First-principles data

With GGA-PBEsol, we obtain for W2TiSiC4 (space group P3m1) a cell volume per atom of 12.1 Å³/atom.
With GFN1-xTB (tight binding), we obtain for zinc blende SiGe (+2.4% equibiaxial strain in (110), other strain components zero) a computed smallest valence-to-conduction band gap at the same k-point of 1.682 eV.
Calculations on Ge2N2O (space group I4/mmm) with r²SCAN yield a density of electronic states g(E) within roughly 0.2 eV on either side of the Fermi level of 0.090 states/eV per atom.
Calculations on orthorhombic NiGe (space group Pnma) (+1.6% biaxial strain in the (010) plane) with r²SCAN yield a wavenumber of the lowest-lying optical phonon at the Brillouin zone centre (negative if imaginary) of 107.0 cm⁻¹.